First-principles data

With r2SCAN, we obtain for Mg₅AsP₇ in Cm a hole mass (harmonic mean over directions) of 0.485 m_e.
With r2SCAN, we obtain for AcSr₂NaSe₄ in P2/m a hole mass (harmonic mean over directions) of 0.746 m_e and a highest zone-centre vibration of the computed cell of 166.9 cm⁻¹.
Calculations on Zn₃CdSeS₃ in Amm2 with rMGGAC yield a hole mass (harmonic mean over directions) of 0.486 m_e.
Calculations on HgMg₂I₆ in C2/m with r2SCAN+rVV10 (remark: doubtful) yield a hole mass (harmonic mean over directions) of 1.728 m_e.